First-principles data

When a Ga atom (bonded to 4 O; 3.87 Å from the defect) at an O vacancy (charge 0; the missing O was bonded to 1 Ga and 2 Zn; nearest metals Ga at 1.5 Å, Zn at 1.7 Å, Zn at 2.8 Å, In at 3.1 Å and Ga at 3.6 Å) in amorphous InGaZnO4 of low density (4.75 g/cm³) is calculated with r²SCAN (remark: not checked against measurements; a learned potential made the glass; with the core hole its sign may differ), the initial-state gallium 1s core-electron binding energy minus its mean value in the film without defects is -0.54 eV and the change in the atom's initial-state Ga 1s binding energy on introducing the defect is 0.00 eV.